First-principles data

[GGA-PBEsol] Ti2InN3 [P-3m1]: lowest optical phonon at the zone centre (negative if imaginary) = 129.3 cm⁻¹
[SevenNet-l3i5 (machine-learned potential)] CdMnS2 [No. 31]: lowest optical phonon at the zone centre (negative if imaginary) = 37.43 cm⁻¹
[GGA-PBEsol] CIrS4 [No. 14]: lowest optical phonon at the zone centre (negative if imaginary) = 73.89 cm⁻¹
[r²SCAN] ClHLi2 [No. 166]: lowest optical phonon at the zone centre (negative if imaginary) = 201.7 cm⁻¹
[SevenNet-0 (machine-learned potential)] MoSi6W2 [No. 69]: lowest optical phonon at the zone centre (negative if imaginary) = 78.82 cm⁻¹
[PET-OMat-S (machine-learned potential)] AuInSn2 [P4/mmm]: lowest optical phonon at the zone centre (negative if imaginary) = 41.01 cm⁻¹
[PET-OMat-S (machine-learned potential)] CoFe2O3 [No. 139]: lowest optical phonon at the zone centre (negative if imaginary) = 132.8 cm⁻¹
[GGA-PBEsol] C3NbTa2 [No. 71]: lowest optical phonon at the zone centre (negative if imaginary) = 126.1 cm⁻¹
[PET-OMat-S (machine-learned potential)] FeNi2 [No. 139]: lowest optical phonon at the zone centre (negative if imaginary) = 174.5 cm⁻¹
[SevenNet-0+D3(BJ) (machine-learned potential)] InNbP2Br2 [Pm]: lowest optical phonon at the zone centre (negative if imaginary) = 24.82 cm⁻¹
[GGA-PBEsol] CoCu2Ni [No. 47]: lowest optical phonon at the zone centre (negative if imaginary) = 119.2 cm⁻¹
[GGA-PBE] O4RuW [No. 65]: lowest optical phonon at the zone centre (negative if imaginary) = 131.3 cm⁻¹
[PET-OMAD-S (machine-learned potential)] Ge2Si3Sn [No. 44]: lowest optical phonon at the zone centre (negative if imaginary) = 61.81 cm⁻¹
[GGA-PBEsol] Co2Mo2NiSi4 [No. 156]: lowest optical phonon at the zone centre (negative if imaginary) = 80.67 cm⁻¹
[PET-OMat-S (machine-learned potential)] AlAs2Ga2Sb [No. 8]: lowest optical phonon at the zone centre (negative if imaginary) = 64.16 cm⁻¹
[GGA-PBEsol] As3Ga5P2 [No. 44]: lowest optical phonon at the zone centre (negative if imaginary) = 66.13 cm⁻¹
[PET-OMat-S+D3(BJ) (machine-learned potential)] Ga2SeTe [No. 164]: lowest optical phonon at the zone centre (negative if imaginary) = 18.54 cm⁻¹
[SevenNet-0 (machine-learned potential)] C3HfTa2 [No. 164]: lowest optical phonon at the zone centre (negative if imaginary) = 88.00 cm⁻¹
[SevenNet-l3i5 (machine-learned potential)] AlGaNP [No. 156]: lowest optical phonon at the zone centre (negative if imaginary) = 65.14 cm⁻¹
[MACE-MPA-0 (machine-learned potential)] Co3Cu2 [No. 71]: lowest optical phonon at the zone centre (negative if imaginary) = 111.1 cm⁻¹
[GGA-PBEsol] Ge2Ru2Th [No. 139]: lowest optical phonon at the zone centre (negative if imaginary) = 89.24 cm⁻¹
[PET-MAD-S 1.6 (machine-learned potential)] In3PSb2 [No. 156]: lowest optical phonon at the zone centre (negative if imaginary) = 33.21 cm⁻¹
[GGA-PBEsol] Fe2NiRu [No. 123]: lowest optical phonon at the zone centre (negative if imaginary) = 173.1 cm⁻¹
[PET-OMAD-S (machine-learned potential)] Ag2CuSn [No. 11]: lowest optical phonon at the zone centre (negative if imaginary) = 67.84 cm⁻¹
[GGA-PBEsol] AsGaIn2Sb2 [No. 156]: lowest optical phonon at the zone centre (negative if imaginary) = 32.09 cm⁻¹
[PET-OMat-S (machine-learned potential)] GeNbSiTi [No. 8]: lowest optical phonon at the zone centre (negative if imaginary) = 77.77 cm⁻¹
[PET-OMat-S+D3(BJ) (machine-learned potential)] S2Se4Sn3 [No. 8]: lowest optical phonon at the zone centre (negative if imaginary) = 57.29 cm⁻¹
[MACE-MPA-0 (machine-learned potential)] InO4ScZn [No. 160]: lowest optical phonon at the zone centre (negative if imaginary) = 77.66 cm⁻¹
[MACE-MPA-0 (machine-learned potential)] CoFePt2 [No. 47]: lowest optical phonon at the zone centre (negative if imaginary) = 84.76 cm⁻¹
[GGA-PBE] GaLiS2 [No. 122]: lowest optical phonon at the zone centre (negative if imaginary) = 115.1 cm⁻¹
[PET-OMat-S+D3(BJ) (machine-learned potential)] S4SnZr [No. 10]: lowest optical phonon at the zone centre (negative if imaginary) = 50.03 cm⁻¹
[GGA-PBEsol] N2SiZn [No. 156]: lowest optical phonon at the zone centre (negative if imaginary) = 162.0 cm⁻¹